Calculated properties

According to GGA-PBEsol, B interstitial solute at the (011) TB in MnP-type NiSi (0.66 nm² per solute atom) (remark: not checked against measurements) has a lowest segregation energy relative to an interstitial site in bulk NiSi (negative = favored) of -0.37 eV. At the r²SCAN+rVV10 level, interstitial F at the coincidence interface of Pnma NiSi(010) with two sheets of graphene (1.13 nm² per solute atom, 4:21 coincidence of surface unit cells, 12.6° in-plane rotation, strain in graphene of 2.4% and 1%) (remark: not checked against measurements; an idealized interface, with no sites tried inside the graphene) shows a lowest segregation energy relative to an interstitial site in bulk NiSi (negative = favored) of -4.91 eV.